Simulation summary

| Formula | Space group | Method | Bulk modulus [GPa] | lab value |
|---|---|---|---|---|
| tetragonal AgMg<sub>2</sub>GaS<sub>4</sub> | I-42m | r2SCAN+rVV10 | 65 | - |
| hexagonal PrAgSn | P6<sub>3</sub>mc | r2SCAN | 71 | - |
| YPd2Al | P63/mmc | r2SCAN | 113 | - |
| rhombohedral ZnInAlO<sub>4</sub> | R3m | r2SCAN | 187 | - |
| tetragonal Y<sub>4</sub>P<sub>3</sub>Se | I4/mmm | r2SCAN | 90 | - |
| hexagonal V<sub>2</sub>IrC | P6<sub>3</sub>/mmc | r2SCAN | 293 | - |
| Cd2OS | I-42d | r2SCAN | 81 | - |
| 1T-LiTiS2 | P-3m1 | r2SCAN | 59 | - |
| diindium pentatelluride(II) | - | r2SCAN+rVV10 | 19 | - |
| trigonal Ni<sub>7</sub>RuO<sub>16</sub> | P-3m1 | r2SCAN+U+rVV10 | 83 | - |
| tetragonal CaLaN<sub>4</sub> | P4/mmm | r2SCAN+rVV10 | 112 | - |
| tetragonal TiTa<sub>8</sub> | I4/mmm | r2SCAN | 187 | - |
| orthorhombic CuAlSeS | I2<sub>1</sub>2<sub>1</sub>2<sub>1</sub> | r2SCAN | 80 | - |
| rhombohedral Li<sub>16</sub>Mn<sub>7</sub>HfTe<sub>8</sub>O<sub>48</sub> | R3 | r2SCAN+U | 153 | - |
| rhombohedral MgB | R-3m | r2SCAN+rVV10 | 96 | - |
| Sc2SnN | P63/mmc | r2SCAN | 118 | - |
| monoclinic Mo<sub>2</sub>TeSe<sub>3</sub> | P2<sub>1</sub>/m | r2SCAN+rVV10 | 46 | - |
| orthorhombic RbLuZnSe<sub>3</sub> | Cmcm | r2SCAN | 28 | - |
| orthorhombic MgGa<sub>2</sub>Al | Pnma | PBEsol | 63 | - |
| orthorhombic Sn<sub>2</sub>Te<sub>2</sub>Se | Pnma | r2SCAN+rVV10 | 27 | - |
| tetragonal YAu<sub>2</sub> | I4/mmm | r2SCAN | 108 | - |
| tetragonal KLi<sub>2</sub>BN<sub>2</sub> | I4/mmm | r2SCAN | 60 | - |
| α-zinc metaphosphate | - | r2SCAN | 87 | - |
| BaPaO3 | Pm-3m | r2SCAN+rVV10 | 128 | - |
| monoclinic Li<sub>4</sub>Cu<sub>3</sub>Ni<sub>3</sub>Te<sub>2</sub>O<sub>16</sub> | Cm | r2SCAN | 144 | - |
| rhombohedral CdIn<sub>4</sub>Sb<sub>4</sub>Se | R3m | r2SCAN+rVV10 | 46 | - |
| cubic Ti<sub>7</sub>Te | Fm-3m | r2SCAN | 114 | - |
| triclinic Hf<sub>15</sub>SiO<sub>32</sub> | P1 | r2SCAN | 196 | - |
| CaHoCd4 | Immm | r2SCAN | 51 | - |
| rhombohedral Ni<sub>8</sub>P<sub>3</sub> | R-3c | r2SCAN | 218 | - |
| cubic HfO2 | Fm-3m | r2SCAN | 271 | HfO2 (PbCl2 type, Pnma): bulk modulus 340 GPa |
| CuNbTe2 | P21/m | r2SCAN+rVV10 | 76 | - |